DFT results

LuLaO₃ (R3̄c) | DFT-PBEsol | lowest optical phonon frequency at Γ (imaginary shown as negative): -118.4 cm^-1 | average high-frequency dielectric constant: 4.793 | orientationally averaged refractive index in the long-wavelength limit: 2.189 | ne − no: -0.135
AlMoTi₂ (P4/mmm) | WC | lowest optical phonon frequency at Γ (imaginary shown as negative): 176.4 cm^-1